Simulation summary

Within DFT-HSE06, the (010) surface plane of ZrAuGa in Pnma (8.0-Å-thick slab) is found to have a WF of 4.17 eV.
A neutral missing manganese atom (v_{Mn}) (next to 8 Al and 6 Mn) in Mn₃FeAl₄ in P4/mmm (32 atoms/cell) was studied in vdW-DF2, where its density of states within about 0.4 eV of the Fermi energy equals 0.806 states/eV per atom, its spin polarisation near the Fermi level equals -40.85 %, its total magnetic moment per cell equals 23.21 μB and its largest on-site spin moment equals 2.285 μB.
A neutral Si vacancy in Zn2GeSiN4 in I-42m (40-atom cell, from the pure elements) was studied in DFT-r2SCAN, where its formation energy E_f equals 10.50 eV.
Within DFT-PBEsol, bismuth incorporated on the tin sublattice (Bi_{Sn}) in Cu₂CdSnS₃Se in Cm (substituted fraction x = 1/4) (remark: doubtful) is found to have a substitution energy of 1.13 eV.
Within DFT-HSE06, the (110) surface plane of Ti₂FePt in P4/mmm (6.0-Å-thick slab) is found to have a calculated bandgap energy of 0.00 eV.
Within DFT (LDA), Au substituting for Cu (next to 12 Cu) in AgCu4 in I4/mmm (1 in 20) is found to have a density of states within about 0.4 eV of the Fermi energy of 0.278 states/eV per atom.
A 2D sheet of PVS₄ in C2/m (1 monolayer) was studied in SevenNet-0 (machine-learned potential) (remark: doubtful: it includes the strain energy of another functional's geometry), where its formation enthalpy equals -0.49 eV per atom.
A (001) slab of TaMo (~11 Å thick ({110} of the parent cubic lattice), outermost Ta replaced by Nb) was studied in DFT-PBEsol, where its WF equals 4.68 eV.
As substituting for Sb in In2Ga2P3Sb in Pm (1 in 4) was studied in DFT-HSE06 (remark: doubtful: it includes the strain energy of another functional's geometry), where its substitution energy equals -1.00 eV.
LaIrGe in P6₃/mmc was studied in mBEEF, where its density of states within about 0.2 eV of the Fermi energy equals 0.745 states/eV per atom.
Within HSE12s, the (110) surface plane of Mg₃BN₃ in P4/mmm (10.9-Å-thick slab) is found to have an ionization potential of 4.28 eV.
Within PBEsol+D3(BJ), the (101̄1) surface plane of Au₃Sb₂ in P3̄m1 (9.5-Å-thick slab) is found to have a density of states within about 0.2 eV of the Fermi energy of 0.427 states/eV per atom.